DFT results

lizardite-1T (H₄Mg₃O₉Si₂) | r2SCAN and r2SCAN+rVV10 | optical dielectric constant: 2.45 | ionic part of the relative permittivity: 2.86 | refractive index: 1.57 | optical anisotropy Δn: 0.006 | below-gap reflectance: 0.049 | clamped-ion polarisability: 13.7 Å³ per formula unit; vs experimental value: size of the birefringence = 0.008 (lizardite, at 589 nm); H4Mg3O9Si2 (serpentine): refractive index = 1.56 (at 589 nm, single value for birefringent mineral)